optPBE-vdW run on In6AlSb7 [I-4m2], Ge substituting for In (site 1 of 3), 1 in 12 (remark: doubtful: it includes the strain energy of another functional's geometry) finished: substitutional energy = 0.81 eV